{"compound": "orthorhombic F7 Np2 Rb1", "space_group": "Cmmm", "method": "HSE", "computed minimum direct energy gap [eV]": 2.79}